DFT results

## short-circuited Ir/o-Hf₀.₅Zr₀.₅O₂/Ir heterostructure (polar Pca2_1 phase, all layers (111)-oriented), 10 cation layers thick, ordered alloy, fcc Ir strained to match the film, abrupt interfaces, single domain, polarization relative to cubic fluorite
PBEsol with a finer k-mesh on r²SCAN+rVV10 geometries results
remark: the same calculation in r2SCAN+rVV10 missed its lab check; includes any change in the interface's bonding
change in the electron barrier on polarization switching (pointing away from the electrode minus toward it): -0.13 eV